DFT results

Within PBEsol on r2SCAN+rVV10 geometries, rock-salt MgO with 8 Be for Mg in 16 formula units (lowest arrangement found, stress-free, space group I41/a, pseudocubic axes a ≤ b ≤ c) (remark: not checked against measurements; the rock-salt cell is probably only metastable; the rock-salt cell is far from its ideal form) is found to have a mean Born effective charge Z*$_{aa}$ of Mg of 1.82 e, an average Born dynamical charge of Mg along b of 1.98 e, a mean cc component of the Born effective charge tensor of Mg of 1.98 e, a mean Born effective charge Z*$_{aa}$ of Be of 1.87 e, an average Born dynamical charge of Be along b of 1.76 e and a mean cc component of the Born effective charge tensor of Be of 1.76 e.